Relaxed structures from a DFT study of CH2NC(CH3)NCH adsorbed on Al/Ru-terminated RuAl(110)

They can include metastable forms and reference structures, such as a clean host or a free molecule. Learned potentials proposed many of the starting structures, and made any amorphous part.

A slab (Al32C4H6N2Ru32), relaxed in rev-vdW-DF2 with the first 32 atoms held:
76
Lattice="10.3674 0 0 -3.4558 9.7744 0 0 0 25" pbc="T T F"
Ru 0.864 1.222 6
Al 3.456 1.222 6
Ru 6.048 1.222 6
Al 8.639 1.222 6
Al 0 3.665 6
Ru 2.592 3.665 6
Al 5.184 3.665 6
Ru 7.776 3.665 6
Ru -0.864 6.109 6
Al 1.728 6.109 6
Ru 4.32 6.109 6
Al 6.912 6.109 6
Al -1.728 8.553 6
Ru 0.864 8.553 6
Al 3.456 8.553 6
Ru 6.048 8.553 6
Al 0 0 8.116
Ru 2.592 0 8.116
Al 5.184 0 8.116
Ru 7.776 0 8.116
Ru -0.864 2.444 8.116
Al 1.728 2.444 8.116
Ru 4.32 2.444 8.116
Al 6.912 2.444 8.116
Al -1.728 4.887 8.116
Ru 0.864 4.887 8.116
Al 3.456 4.887 8.116
Ru 6.048 4.887 8.116
Ru -2.592 7.331 8.116
Al 0 7.331 8.116
Ru 2.592 7.331 8.116
Al 5.184 7.331 8.116
Ru 0.871 1.226 10.204
Al 3.463 1.243 10.204
Ru 6.042 1.22 10.216
Al 8.637 1.203 10.22
Ru 7.76 3.645 10.185
Al 0.005 3.658 10.191
Ru 2.586 3.683 10.219
Al 5.184 3.659 10.199
Ru -0.858 6.119 10.225
Ru 4.318 6.104 10.228
Ru 6.046 8.538 10.204
Al -1.753 8.561 10.221
Ru 0.864 8.562 10.211
Al 3.459 8.566 10.184
Al 1.73 6.123 10.265
Al 6.9 6.098 10.264
Al -1.694 4.804 12.193
Ru 2.549 0.11 12.288
Ru -0.831 2.429 12.283
Al 6.958 2.402 12.344
Al 1.753 2.509 12.337
Ru 4.372 2.461 12.306
Al 3.535 4.856 12.314
Al 5.186 7.307 12.3
Al -0.089 7.514 12.274
Ru 4.28 9.706 12.314
Al 6.873 9.75 12.332
Al 1.698 9.772 12.348
Ru 0.943 4.916 12.41
Ru 2.626 7.315 12.449
Ru 7.747 7.322 12.359
Ru 6.118 4.874 12.492
N 0.177 6.432 13.83
C 1.578 6.266 13.881
N -2.079 6.156 14.044
C 7.082 5.413 14.383
C -0.866 5.855 14.535
H 2.022 5.896 14.82
H 6.367 6.06 14.909
H 7.278 4.501 14.967
H -0.945 3.96 15.546
C -0.652 5.003 15.744
H 0.406 5.004 16.033
H -1.26 5.372 16.583

A slab (Al32C4H6N2Ru32), relaxed in rev-vdW-DF2 with the first 32 atoms held:
76
Lattice="10.3674 0 0 -3.4558 9.7744 0 0 0 25" pbc="T T F"
Ru 0.864 1.222 6
Al 3.456 1.222 6
Ru 6.048 1.222 6
Al 8.639 1.222 6
Al 0 3.665 6
Ru 2.592 3.665 6
Al 5.184 3.665 6
Ru 7.776 3.665 6
Ru -0.864 6.109 6
Al 1.728 6.109 6
Ru 4.32 6.109 6
Al 6.912 6.109 6
Al -1.728 8.553 6
Ru 0.864 8.553 6
Al 3.456 8.553 6
Ru 6.048 8.553 6
Al 0 0 8.116
Ru 2.592 0 8.116
Al 5.184 0 8.116
Ru 7.776 0 8.116
Ru -0.864 2.444 8.116
Al 1.728 2.444 8.116
Ru 4.32 2.444 8.116
Al 6.912 2.444 8.116
Al -1.728 4.887 8.116
Ru 0.864 4.887 8.116
Al 3.456 4.887 8.116
Ru 6.048 4.887 8.116
Ru -2.592 7.331 8.116
Al 0 7.331 8.116
Ru 2.592 7.331 8.116
Al 5.184 7.331 8.116
Ru 0.871 1.228 10.206
Al 3.453 1.236 10.198
Ru 6.059 1.228 10.234
Al 8.661 1.211 10.22
Al 0.008 3.678 10.207
Ru 2.6 3.661 10.217
Ru 7.776 3.664 10.213
Ru -0.869 6.114 10.217
Al 1.718 6.095 10.189
Ru 4.313 6.113 10.212
Al 6.91 6.103 10.225
Ru 0.851 8.532 10.175
Al -1.736 8.551 10.212
Ru 6.048 8.553 10.207
Al 5.184 3.666 10.255
Al 3.457 8.546 10.257
Al 5.072 0.005 12.179
Ru 2.575 0.028 12.283
Al 10.361 0.002 12.334
Al 7.082 2.397 12.314
Ru -0.774 2.469 12.293
Al 1.781 2.485 12.344
Ru 0.841 4.944 12.306
Al 8.596 4.883 12.345
Al 3.38 4.951 12.298
Ru -2.57 7.339 12.306
Al 5.235 7.289 12.293
Ru 4.355 2.549 12.438
Ru 5.973 4.903 12.385
Al -0.007 7.367 12.359
Ru 4.349 9.676 12.418
Ru 2.563 7.391 12.462
N 5.98 2.271 13.939
C 3.378 8.535 13.963
N 6.606 0.125 14.053
C 5.265 3.47 14.141
H 5.975 4.392 14.236
C 5.854 1.059 14.601
H 3.872 8.071 14.832
H 4.57 3.519 14.99
H 4 1.309 15.643
C 4.983 0.835 15.789
H 1.378 9.533 15.94
H 5.444 1.259 16.696

A slab (Al32C4H6N2Ru32), relaxed in rev-vdW-DF2 with the first 32 atoms held:
76
Lattice="10.3674 0 0 -3.4558 9.7744 0 0 0 25" pbc="T T F"
Ru 0.864 1.222 6
Al 3.456 1.222 6
Ru 6.048 1.222 6
Al 8.639 1.222 6
Al 0 3.665 6
Ru 2.592 3.665 6
Al 5.184 3.665 6
Ru 7.776 3.665 6
Ru -0.864 6.109 6
Al 1.728 6.109 6
Ru 4.32 6.109 6
Al 6.912 6.109 6
Al -1.728 8.553 6
Ru 0.864 8.553 6
Al 3.456 8.553 6
Ru 6.048 8.553 6
Al 0 0 8.116
Ru 2.592 0 8.116
Al 5.184 0 8.116
Ru 7.776 0 8.116
Ru -0.864 2.444 8.116
Al 1.728 2.444 8.116
Ru 4.32 2.444 8.116
Al 6.912 2.444 8.116
Al -1.728 4.887 8.116
Ru 0.864 4.887 8.116
Al 3.456 4.887 8.116
Ru 6.048 4.887 8.116
Ru -2.592 7.331 8.116
Al 0 7.331 8.116
Ru 2.592 7.331 8.116
Al 5.184 7.331 8.116
Ru 0.864 1.208 10.209
Al 3.492 1.244 10.236
Ru 6.053 1.226 10.23
Al 8.63 1.216 10.163
Al 5.16 3.641 10.239
Ru 2.568 3.665 10.232
Ru 7.766 3.678 10.218
Ru -0.846 6.095 10.217
Al 1.734 6.128 10.216
Ru 4.345 6.112 10.185
Al 6.928 6.137 10.208
Al -1.744 8.527 10.194
Al 3.447 8.55 10.226
Ru 0.848 8.563 10.214
Ru 6.038 8.56 10.201
Al -0.014 3.65 10.263
Al 1.815 2.292 12.23
Al 3.448 4.931 12.243
Al 0.024 0.009 12.321
Al 5.225 0.005 12.344
Ru 7.841 0.068 12.301
Al 6.88 2.485 12.344
Al 8.577 4.936 12.31
Ru 6.038 4.957 12.269
Al 0.041 7.257 12.348
Ru 2.609 7.333 12.321
Ru -2.583 7.364 12.326
Al 5.178 7.379 12.342
Ru -0.833 9.663 12.263
Ru 9.392 2.456 12.416
Ru 0.778 4.831 12.424
Ru 4.371 2.472 12.55
N 1.388 3.208 13.869
C 0.019 3.491 13.878
N 3.547 2.913 14.319
C 4.863 2.675 14.672
C 2.381 3.244 14.819
H -0.418 3.855 14.821
H 5.469 3.544 14.962
H 5.061 1.759 15.242
C 2.127 3.576 16.247
H 1.655 4.569 16.321
H 1.436 2.845 16.697
H 3.065 3.582 16.815

A slab (Al32C4H6N2Ru32), relaxed in rev-vdW-DF2 with the first 32 atoms held:
76
Lattice="10.3674 0 0 -3.4558 9.7744 0 0 0 25" pbc="T T F"
Ru 0.864 1.222 6
Al 3.456 1.222 6
Ru 6.048 1.222 6
Al 8.639 1.222 6
Al 0 3.665 6
Ru 2.592 3.665 6
Al 5.184 3.665 6
Ru 7.776 3.665 6
Ru -0.864 6.109 6
Al 1.728 6.109 6
Ru 4.32 6.109 6
Al 6.912 6.109 6
Al -1.728 8.553 6
Ru 0.864 8.553 6
Al 3.456 8.553 6
Ru 6.048 8.553 6
Al 0 0 8.116
Ru 2.592 0 8.116
Al 5.184 0 8.116
Ru 7.776 0 8.116
Ru -0.864 2.444 8.116
Al 1.728 2.444 8.116
Ru 4.32 2.444 8.116
Al 6.912 2.444 8.116
Al -1.728 4.887 8.116
Ru 0.864 4.887 8.116
Al 3.456 4.887 8.116
Ru 6.048 4.887 8.116
Ru -2.592 7.331 8.116
Al 0 7.331 8.116
Ru 2.592 7.331 8.116
Al 5.184 7.331 8.116
Ru 0.884 1.209 10.217
Ru 6.062 1.226 10.21
Al 8.659 1.245 10.195
Al -0.02 3.641 10.208
Ru 2.577 3.671 10.218
Al 5.186 3.677 10.162
Ru 7.766 3.672 10.201
Ru -0.858 6.085 10.185
Al 1.744 6.139 10.239
Ru 4.318 6.102 10.23
Al 6.912 6.118 10.226
Al -1.742 8.54 10.216
Al 3.449 8.511 10.235
Ru 0.858 8.574 10.232
Ru 6.034 8.563 10.214
Al 3.466 1.239 10.263
Al -0.043 7.324 12.244
Al 1.9 9.741 12.23
Ru 7.892 0.007 12.262
Al 6.913 2.417 12.321
Ru 9.477 2.425 12.326
Al 1.662 2.486 12.31
Ru 6.007 4.802 12.3
Ru 0.796 4.873 12.269
Al 3.408 4.902 12.344
Al 8.594 4.877 12.341
Al 5.193 7.29 12.345
Ru 7.78 7.314 12.321
Al -3.372 9.76 12.347
Ru 2.617 0.099 12.424
Ru 4.272 2.543 12.415
Ru 2.582 7.272 12.551
N 4.353 0.068 13.871
C 3.626 1.262 13.878
N 1.895 7.905 14.32
C 2.561 6.747 14.676
H 3.138 1.556 14.82
C 1.197 8.896 14.821
H 1.946 5.885 14.966
H 3.49 6.869 15.245
C 0.808 9.027 16.252
H -0.286 9.129 16.335
H 4.716 0.156 16.693
H 1.131 8.149 16.822

A slab (Al32C4H6N2Ru32), relaxed in rev-vdW-DF2 with the first 32 atoms held:
76
Lattice="10.3674 0 0 -3.4558 9.7744 0 0 0 25" pbc="T T F"
Ru 0.864 1.222 6
Al 3.456 1.222 6
Ru 6.048 1.222 6
Al 8.639 1.222 6
Al 0 3.665 6
Ru 2.592 3.665 6
Al 5.184 3.665 6
Ru 7.776 3.665 6
Ru -0.864 6.109 6
Al 1.728 6.109 6
Ru 4.32 6.109 6
Al 6.912 6.109 6
Al -1.728 8.553 6
Ru 0.864 8.553 6
Al 3.456 8.553 6
Ru 6.048 8.553 6
Al 0 0 8.116
Ru 2.592 0 8.116
Al 5.184 0 8.116
Ru 7.776 0 8.116
Ru -0.864 2.444 8.116
Al 1.728 2.444 8.116
Ru 4.32 2.444 8.116
Al 6.912 2.444 8.116
Al -1.728 4.887 8.116
Ru 0.864 4.887 8.116
Al 3.456 4.887 8.116
Ru 6.048 4.887 8.116
Ru -2.592 7.331 8.116
Al 0 7.331 8.116
Ru 2.592 7.331 8.116
Al 5.184 7.331 8.116
Ru 0.85 1.225 10.217
Al 3.451 1.224 10.209
Ru 6.041 1.226 10.205
Al 8.623 1.194 10.201
Al -0.002 3.66 10.243
Ru 2.583 3.683 10.219
Al 5.187 3.665 10.205
Ru 7.788 3.655 10.216
Ru -0.841 6.101 10.216
Al 1.735 6.122 10.211
Ru 4.314 6.116 10.227
Al 6.918 6.105 10.21
Ru 0.869 8.548 10.222
Ru 6.055 8.545 10.212
Al -1.731 8.554 10.207
Al 3.472 8.576 10.189
Ru 2.57 0.004 12.295
Al 5.155 0.006 12.329
Al 1.767 2.431 12.294
Ru 4.343 2.433 12.296
Al 6.935 2.407 12.342
Al 3.509 4.841 12.327
Ru 6.073 4.852 12.292
Al 8.619 4.92 12.304
Ru -2.597 7.348 12.301
Al 5.221 7.291 12.326
Al -0.045 7.356 12.315
Al 10.336 0.006 12.359
Ru -0.841 2.465 12.408
Ru 2.583 7.305 12.426
Ru 4.29 9.733 12.354
Ru 0.854 4.905 12.482
H 3.719 8.313 13.384
C 2.081 5.995 13.77
C -0.323 3.023 14.421
N 0.563 4.152 14.355
H 0.134 2.167 14.947
H 9.086 3.283 14.904
N 2.084 5.71 15.045
C 1.252 4.687 15.36
H 1.542 3.16 16.834
C 1.144 4.185 16.761
H 0.094 4.147 17.087
H 1.714 4.835 17.432
